Relaxed structures from a DFT study of Ti on Zr's site next to Y on Zr's site in ZrO2 (P21/c)

They can include metastable forms, forms that only their symmetry keeps from distorting, and reference structures, such as a clean host or a free molecule. Many lattices were held, and may come from another functional. Learned potentials proposed many of the starting structures, and made any amorphous part.

A supercell with the defect (96 O, 1 Ti, 1 Y and 46 Zr atoms, net moment 1 μB), relaxed in HSE06:
144
Lattice="-4.2917 -10.4497 -5.2508 4.2917 -10.4497 5.2508 -11.1685 5.2249 5.2802" pbc="T T T"
Zr -3.374 -10.181 -3.695
O -4.954 -9.09 -2.753
O -4.496 -6.559 -2.489
O -4.514 -11.787 -2.45
O -2.557 -4.38 -1.891
O -2.602 -14.775 -1.836
O -7.771 -9.535 -1.819
O -2.615 -9.538 -1.834
Zr -6.079 -10.671 -1.494
Zr -6.038 -5.417 -1.503
Zr -3.808 -13.294 -1.074
Zr -8.962 -8.046 -1.081
Zr -3.823 -8.045 -1.085
O -2.106 -17.405 -0.798
O -7.269 -12.163 -0.766
O -2.109 -12.162 -0.782
O -12.407 -6.957 -0.786
O -7.254 -6.921 -0.77
O -2.102 -6.95 -0.787
O -0.212 -19.825 -0.195
O -5.386 -14.411 -0.102
O -0.209 -14.425 -0.141
O -10.53 -9.18 -0.111
O -5.385 -9.177 -0.114
O -0.238 -9.193 -0.13
O -10.538 -3.964 -0.111
O -5.4 -3.972 -0.069
O -0.217 -3.988 -0.128
O -10.084 -6.495 0.139
O -4.913 -6.498 0.141
O -4.942 -11.722 0.151
O -3.048 -13.97 0.798
O -8.204 -8.729 0.81
O -3.05 -8.74 0.799
O -13.378 -3.503 0.814
O -8.212 -3.505 0.808
O -2.983 -3.505 0.853
Zr -1.37 -18.058 1.112
Zr -6.504 -12.846 1.125
Zr -1.341 -12.839 1.109
Zr -11.65 -7.624 1.109
Zr -6.494 -7.605 1.117
Zr -1.35 -7.602 1.105
Zr -11.641 -2.397 1.108
Zr -6.482 -2.396 1.105
Zr -1.339 -2.409 1.205
Zr -4.249 -15.455 1.544
Zr 0.917 -15.464 1.53
Zr -9.401 -10.228 1.54
Zr -4.26 -10.229 1.536
Zr 0.862 -10.221 1.488
Zr -9.401 -5.002 1.541
Zr -4.246 -4.979 1.534
Zr 0.911 -5.011 1.518
Zr -4.257 0.232 1.541
O -2.545 -16.592 1.846
O -2.575 -11.363 1.845
O -7.693 -11.34 1.848
O -2.539 -6.12 1.849
O -7.685 -0.9 1.844
O -12.861 -6.132 1.861
O -7.698 -6.125 1.862
O -2.556 -0.908 1.868
O -5.813 -14.337 2.519
O -0.679 -14.347 2.463
O -10.967 -9.115 2.513
O -5.821 -9.102 2.519
O -0.632 -9.073 2.511
O -10.974 -3.89 2.52
O -5.814 -3.876 2.535
O -0.635 -3.888 2.536
O -5.814 1.345 2.513
O -0.239 -11.695 2.68
O -5.363 -17.016 2.757
O -10.515 -11.811 2.769
O -5.371 -11.795 2.77
O -10.521 -6.574 2.761
O -5.365 -6.559 2.773
O -0.207 -6.551 2.76
O -10.5 -1.35 2.76
O -5.357 -1.344 2.769
O -8.637 -14.779 3.431
O -3.478 -14.777 3.423
O -8.641 -9.555 3.44
O 1.725 -9.557 3.401
O -3.488 -9.539 3.424
O -8.642 -4.329 3.436
O -3.482 -4.323 3.439
O -8.628 0.886 3.423
Zr -6.93 -15.905 3.741
Zr -12.07 -10.678 3.749
Zr -6.938 -10.682 3.747
Zr -1.79 -10.66 3.731
Zr -12.077 -5.457 3.745
Zr -6.931 -5.443 3.75
Zr -1.782 -5.448 3.743
Zr -12.077 -0.234 3.742
Zr -6.919 -0.226 3.736
Y 0.541 -13.205 4.134
Zr -9.836 2.365 4.133
Zr -9.857 -13.323 4.171
Zr -4.676 -13.288 4.162
Zr -9.829 -8.062 4.172
Zr -4.692 -8.058 4.166
Zr 0.458 -8.035 4.159
Zr -9.835 -2.832 4.17
Zr -4.686 -2.838 4.176
O -8.129 -12.19 4.462
O -2.967 -12.169 4.465
O 2.631 -11.949 4.541
O -8.127 -6.926 4.504
O -2.977 -6.934 4.478
O -8.122 -1.717 4.473
O -6.252 -9.181 5.147
O -1.101 -9.147 5.123
O -6.252 -3.963 5.156
O -10.959 -11.774 5.405
O -5.793 -11.724 5.385
O -0.67 -11.651 5.399
O -10.938 -6.5 5.38
O -5.797 -6.505 5.419
O -0.628 -6.5 5.378
O -10.935 -1.295 5.412
O -5.795 -1.269 5.392
O -10.74 3.768 5.602
O 1.236 -8.743 6.03
O -9.06 1.701 6.048
O -9.068 -8.713 6.075
O -3.913 -8.74 6.052
O -9.073 -3.508 6.061
O -3.926 -3.512 6.07
Zr -7.359 -7.61 6.396
Zr -2.208 -7.62 6.361
Zr -7.364 -2.388 6.363
Zr -5.1 -10.242 6.782
Zr -5.123 -5.016 6.814
O -8.538 -11.373 7.077
O -8.567 -6.091 7.143
O -3.412 -6.131 7.103
O -8.551 -0.898 7.105
O -6.655 -9.098 7.76
O -6.718 -3.891 7.77
O -6.27 -6.514 8.083
Ti -7.879 -5.307 8.81
